Computed values

AlInPSb in Cm
functional: PBEsol
shear modulus (Hill average): 30.26 GPa
Young's modulus (Hill average): 77.65 GPa
Poisson's ratio (Hill average): 0.283
Vickers hardness (empirical estimate): 4.569 GPa
longitudinal speed of sound in a polycrystal: 4.695 km/s
transverse speed of sound in a polycrystal: 2.582 km/s

ordered Ge0.375Si0.625 in R3m, same cell size and shape as Sn3Si5
functional: r2SCAN
lowest optical phonon at the zone centre (negative if imaginary): 72.07 cm⁻¹

Cd3Hg2Se2Te3 in R3m
functional: PBEsol
formation energy: -0.33 eV per atom

Pt2CuAl in P4/mmm
functional: HSE06
remark: without LO-TO splitting
highest zone-center phonon frequency: 245 cm⁻¹

ordered Hf0.5Ti0.5Al3 in P-6m2
functional: PET-OMat-S (machine-learned potential)
volume: 16.6 Å³ per atom

ordered Hg0.5Zn0.5S in R3m
functional: PBEsol
remark: without LO-TO splitting
highest zone-center phonon frequency: 332 cm⁻¹

Hf2NW in Immm
functional: N12
formation energy: -0.59 eV per atom

AsGa2N in P3m1, +1% (0001) biaxial strain
functional: PBEsol
resistivity from phonons at 300 K (in the basal plane): 38.80 μΩ cm
resistivity from phonons at 300 K (along c): 71.61 μΩ cm
electron-phonon coupling constant λ: 0.269
electrons' mean free path at 300 K: 11.51 nm

NaRb2TlI6 in R-3
functional: SevenNet-0 (machine-learned potential)
elastic constant C11: 14.53 GPa
elastic constant C12: 7.23 GPa
elastic constant C13: 5.37 GPa
elastic constant C33: 15.25 GPa
elastic constant C44: -0.88 GPa

ordered ZnS0.8Te0.2 in R3m
functional: MACE-MPA-0+D3(BJ) (machine-learned potential)
remark: without LO-TO splitting
highest zone-center phonon frequency: 341 cm⁻¹

Zr3S2SeTe3 in Cm, at 6 GPa
functional: HSE06+D3(BJ)
volume: 22.7 Å³ per atom

BeS2Zn in R3m, +0.8% (0001) biaxial strain
functional: r²SCAN-L
computed smallest direct gap: 3.551 eV

TiIr in P4/mmm
functional: PBEsol
computed band gap: 0.00 eV
observed: TiIr (phase not stated): band gap = 0 eV (a metal, no gap)

tetragonal O3SrTi, uniaxial strain ∥ [100]: +2%, transverse dimensions constant
functional: r2SCAN
mean distance to the nearest neighbour: 2.115 Å
shortest distance from Sr to its first shell of neighbours: 2.722 Å
longest distance from Sr to its first shell of neighbours: 2.833 Å

Ag2CuMg in I4/mmm, +2.4% (110) biaxial strain
functional: EAM (force field)
remark: without LO-TO splitting
highest zone-center phonon frequency: 296 cm⁻¹

Zn2Ge in Fm-3m
functional: WC
density of states within about 0.2 eV of the Fermi level: 0.185 states/eV per atom
mean Fermi velocity: 10.50 10⁵ m/s
elastic constant C12: 68.64 GPa